First-principles data

HISS predicts that an As vacancy with added N near the interface of Al2O3 on Ga-terminated GaAs(001) (1.7 Å into the GaAs from interface 1, the upper cation-terminated (001) face of GaAs against Al2O3) (remark: one site in one model; the defect moves or rebonds away from this site; includes a wider rearrangement of the stack; a lower state of another sort isn't counted; not checked against measurements) has a N BE w.r.t. isolated atom (Fermi level at GaAs VB maximum, positive = bound) of 4.61 eV and an energy cost of removing the bound N as a free atom with EF at mid-gap of GaAs of 5.42 eV.